{"formula": "LaGa₂(101̄1)/ScAlN₂(110) [wurtzite (10-10)] interface", "xc": "r2SCAN+rVV10 with HSE06 band edges", "remark": "this method failed a lab check: a barrier's change between two metals on one substrate", "n-type Schottky barrier [eV]": 1.70, "p-type Schottky barrier [eV]": 2.51}
{"formula": "Ga₂AsP(001) with a V₃Pd overlayer", "xc": "r2SCAN with HSE06 band edges", "remark": "this method failed its lab check", "n-type Schottky barrier [eV]": 1.20, "p-type Schottky barrier [eV]": 0.60}
{"formula": "Pa-3 PdAs2(100) on I-42d AgGaSe2(101)", "xc": "r2SCAN+rVV10 with HSE06 band edges", "remark": "this method failed a lab check: a barrier's change between two metals on one substrate", "n-type Schottky barrier [eV]": 0.44, "p-type Schottky barrier [eV]": 0.95}
{"formula": "AlN(0001̄) with a NiSi₂ overlayer", "xc": "r2SCAN with HSE06 band edges", "remark": "this method failed its lab check", "n-type Schottky barrier [eV]": 1.05, "p-type Schottky barrier [eV]": 4.56}
{"formula": "ZrVSi on c-BN(001)", "xc": "r2SCAN with HSE06 band edges", "remark": "this method failed its lab check", "n-type Schottky barrier [eV]": 3.15, "p-type Schottky barrier [eV]": 2.63}
{"formula": "3C-SiC(001) with a Ti overlayer", "xc": "r2SCAN with HSE06 band edges", "remark": "this method failed its lab check", "n-type Schottky barrier [eV]": 0.19, "p-type Schottky barrier [eV]": 2.03, "experimental value": "Ti on SiC (3C): Schottky barrier for electrons = 0.4 eV (n-type); Ti on SiC (4H): Schottky barrier for holes = 1.94 eV ((0001) face, p-type, ideality 1.07, I-V)"}
{"formula": "Gd₂BiO₂(001)/RuSi(110) interface", "xc": "r2SCAN+rVV10 with HSE06 band edges", "remark": "this method failed a lab check: a barrier's change between two metals on one substrate; 4f levels left out", "n-type Schottky barrier [eV]": 0.45, "p-type Schottky barrier [eV]": 0.24}
{"formula": "CdZnTe₂(001) with a Nb₃Pb overlayer", "xc": "r2SCAN with HSE06 band edges", "remark": "this method failed its lab check", "n-type Schottky barrier [eV]": 0.65, "p-type Schottky barrier [eV]": 0.82}
{"formula": "ZrN on GaAs(001)", "xc": "r2SCAN with HSE06 band edges", "remark": "this method failed a lab check: a barrier's change between two contacts on one III–V crystal; this method failed a lab check: a barrier's change between two nitrides or other such compounds on Si or Ge", "n-type Schottky barrier [eV]": 0.54, "p-type Schottky barrier [eV]": 0.69, "experimental value": "ZrN on GaAs: Schottky barrier for electrons = 0.92 eV (n-type, after 900 C 10 s anneal, I-V)"}
{"formula": "In₂AsP(001) with an Er overlayer", "xc": "r2SCAN with HSE06 band edges", "remark": "this method failed a lab check: a barrier's change between two contacts on one III–V crystal; this method failed a lab check: a barrier's change between two nitrides or other such compounds on Si or Ge; 4f levels left out", "n-type Schottky barrier [eV]": -0.51, "p-type Schottky barrier [eV]": 1.26}
{"formula": "NiGe(101)/Ge(111) contact with Al dopant atoms on interfacial Ge sites", "case": "1.79×10¹⁴ per cm²", "xc": "DFT (r2SCAN)", "remark": "an idealized interface; this method failed its lab check", "n-type Schottky barrier ΦBn [eV]": 0.28, "p-type Schottky barrier height [eV]": 0.08}
{"formula": "bcc W(110)/HfS₂(0001) interface", "xc": "r2SCAN+rVV10 with HSE06 band edges", "remark": "this method failed a lab check: a barrier's change between two metals on one substrate", "n-type Schottky barrier [eV]": 0.19, "p-type Schottky barrier [eV]": 1.66}
{"formula": "PdCoO₂(0001)/RuSi(100) interface", "xc": "r2SCAN+rVV10 with HSE06 band edges", "remark": "this method failed a lab check: a barrier's change between two metals on one substrate", "n-type Schottky barrier [eV]": 0.42, "p-type Schottky barrier [eV]": 0.28}
{"formula": "Sb(0001) on Sc2Si2O7(110) (thortveitite structure)", "xc": "r2SCAN+rVV10 with HSE06 band edges", "n-type Schottky barrier [eV]": 2.12}
{"formula": "amorphous Ti₀.₉Sm₀.₁O₁.₁₉N₀.₅₁/1L MoS₂ gate stack", "xc": "r2SCAN with hybrid band edges", "remark": "a learned potential made the glass; this method failed its lab check; 4f levels left out", "conduction band discontinuity (Ti₀.₉Sm₀.₁O₁.₁₉N₀.₅₁ relative to MoS₂) [eV]": 0.571, "valence band discontinuity (barrier for holes) [eV]": 0.584}
{"formula": "Si(001) with a VSi₂ overlayer, with segregated Ca", "xc": "r2SCAN with HSE06 band edges", "remark": "this method failed its lab check", "n-type Schottky barrier [eV]": 0.42, "p-type Schottky barrier [eV]": 0.69}